Formula & Space group & Case & Functional & Remark & Result \\
\hline
BaLa2O4 (barium lanthanum oxide) & Fd-3m, no. 227 & La interstitial & HSE06 & - & ε(3+/2+) − Ev 4.14 eV; Ec − ε(3+/2+) 0.69 eV \\
SrMg3TiN4 & I41/a & N vacancy, site 16f at 0.08 0.08 0.69 & HSE06 & - & ε(0/1-) − Ev 2.97 eV; Ec − ε(0/1-) 0.62 eV \\
Be1 K1 O4 P1 & Pna21, no. 33 & Al substituting for Be & DD-RSH-CAM & - & ε(1+/1-) − Ev 8.04 eV; Ec − ε(1+/1-) 2.10 eV \\
BaB2Se4 & Cccm & B vacancy & r2SCAN+rVV10 with HSE06 band edges & - & ε(1-/2-) − Ev 1.67 eV; Ec − ε(1-/2-) 0.87 eV; ε(2-/3-) − Ev 2.07 eV; Ec − ε(2-/3-) 0.47 eV \\
N1 O6 Ta3 & Cm, no. 8 & N vacancy, Wyckoff position 2a (0.94, 0, 0.79) & DD-RSH-CAM & further charges may be stable; By its imaginary polar vibration the perfect crystal would distort at 0 K, and these numbers are for the undistorted form & ε(3+/2+) − Ev 3.17 eV; Ec − ε(3+/2+) 1.04 eV; ε(2+/1+) − Ev 3.42 eV; Ec − ε(2+/1+) 0.79 eV \\
Mg2TaN3 & C2/m & O on N's site, site 8j at 0.25 0.17 0.27 & HSE06 & - & ε(1+/0) − Ev 2.13 eV; Ec − ε(1+/0) 0.00 eV \\
Ag1 Ni1 S3 Sb1 & P212121, no. 19 & Ni antisite on the Sb site & r2SCAN with HSE06 band edges & - & ε(0/1-) − Ev 0.95 eV; Ec − ε(0/1-) 0.77 eV \\
delafossite CuScO2 & R-3m, no. 166 & interstitial H atom & r2SCAN with HSE06 band edges & - & ε(1+/0) − Ev 1.25 eV; Ec − ε(1+/0) 2.35 eV; ε(0/1-) − Ev 2.13 eV; Ec − ε(0/1-) 1.47 eV \\
LaV2O6(IO3) & Pbcm & O vacancy, site 4d at 0.48 1.0 0.25 & HSE06 & - & ε(2+/1+) − Ev 1.85 eV; Ec − ε(2+/1+) 2.10 eV; ε(1+/0) − Ev 1.91 eV; Ec − ε(1+/0) 2.04 eV; ε(0/1-) − Ev 3.25 eV; Ec − ε(0/1-) 0.71 eV \\
BaHgSe2 (barium mercury selenide) & Pmc21, no. 26 & Li substituting for Hg, 2b site (0.5, 0.14, 0.51) & HSE06 & - & ε(1+/1-) − Ev 0.49 eV; Ec − ε(1+/1-) 1.07 eV \\
Ba3Ti2O7 (barium titanium oxide) & Fmm2, no. 42 & interstitial H atom & HSE06 & - & ε(1+/1-) − Ev 3.37 eV; Ec − ε(1+/1-) 0.49 eV \\
chalcopyrite AgAlS2 & - & Ag interstitial & DD-RSH-CAM & further charges may be stable & ε(1+/1-) − Ev 3.58 eV; Ec − ε(1+/1-) 0.27 eV \\
HP2-SiS2 & - & Al substituting for Si, site multiplicity 4, Wyckoff letter e, coordinates 0.37 0.13 0.0 & r2SCAN with HSE06 band edges & further charges may be stable & ε(0/1-) − Ev 1.11 eV; Ec − ε(0/1-) 2.75 eV \\
F4 La2 S2 Sr1 & I4/mmm, no. 139 & F antisite on the S site & r2SCAN with HSE06 band edges & further charges may be stable & ε(1+/0) − Ev 2.70 eV; Ec − ε(1+/0) 0.04 eV \\
antifluorite Mg2Sn & Fm-3m & interstitial Li & r2SCAN with HSE06 band edges & - & ε(1+/0) − Ev 0.19 eV; Ec − ε(1+/0) 0.01 eV \\
In2 O5 P1 & P-1, no. 2 & O vacancy, 2i site at (0.26, 0.99, 0.04) & DD-RSH-CAM & further charges may be stable & ε(2+/0) − Ev 2.49 eV; Ec − ε(2+/0) 1.82 eV \\